Computed values

free-standing (011) slab of antipolar orthorhombic (Pbca) ZrO2 with 8 cation layers, orientation given for a 10.1 × 5.3 × 5.1 Å bulk cell, each surface carrying 6 adsorbed H2O per 74 Å² | r2SCAN+rVV10 (remark: not checked against measurements) | ECoN in cation layer 1 from the surface (mean of both sides) 6.5 | ECoN in cation layer 2 from the surface (mean of both sides) 6.8 | ECoN in cation layer 3 from the surface (mean of both sides) 6.8 | ECoN in cation layer 4 from the surface (mean of both sides) 6.8
free-standing (100) slab of monoclinic (P21/c) Hf0.5Zr0.5O2 with 6 cation layers, Hf/Zr alternating plane by plane, lateral cell relaxed, areas of the unrelaxed cut, unpassivated | r2SCAN+rVV10 (remark: not checked against measurements) | ECoN in cation layer 1 from the surface (mean of both sides) 5.2 | ECoN in cation layer 2 from the surface (mean of both sides) 6.7 | ECoN in cation layer 3 from the surface (mean of both sides) 6.7